DFT results

Calculations on the helium–osmium neutral-atom pair in isolation (lowest electronic state obtained, classical binary collision, repulsive part of the potential only, osmium on helium at rest, incident energy in the lab frame) with scalar-relativistic r2SCAN (remark: not checked against measurements) yield a nuclear stopping cross-section S_n(E) at E = 4853 eV of 329 eV Å², a nuclear stopping cross-section S_n(E) at E = 14558 eV of 532 eV Å², a nuclear stopping cross-section S_n(E) at E = 48527 eV of 774 eV Å² and a nuclear stopping cross-section S_n(E) at E = 145580 eV of 933 eV Å².